First-principles data

Formula & Space group & Theory & Remark & Heat of formation [eV per atom] \\
\hline
S1 Sc5 Se3 Si1 & Cm & PET-MAD-S 1.6 (machine-learned potential) & - & -1.72 \\
AgSn2As3 & Cc & PBEsol & - & 0.01 \\
HfZrTaTiO8 & P2 & PBEsol & - & -3.24 \\
Ir5 V4 W1 & P4/mmm & HSE06 & doubtful: it includes the strain energy of another functional's geometry & -0.52 \\